Calculated properties

The band of the Hf-O stretch of OH bonded to Hf (the highest in wavenumber of 3 such; one mode per cell) at the reacting site after the step O-Hf(C5H5)(OH)2* + H2O → O-Hf(OH)3* + CpH (earlier: HfCp(NMe2)3 binds at O-H and loses NMe2 as HNMe2, then H2O replaces the grafted group's NMe2 with OH, releasing HNMe2 (twice)) on hydroxylated (101) face of α-cristobalite SiO2 with 4.9 OH nm⁻² present as single silanols (simulation cell of 1.6 nm²) was studied in rev-vdW-DF2 (remark: the product may have lower forms), where its mean length of the stretching bonds equals 1.916 Å.